First-principles data

With r²SCAN, we obtain for tetragonal Cu2PdY3 in P4/mmm an intrinsic resistivity at 300 K of 25.7 μΩ-cm.
With GGA-PBEsol, we obtain for orthorhombic WZrNb in Imma an intrinsic resistivity at 300 K of 37.6 μΩ-cm.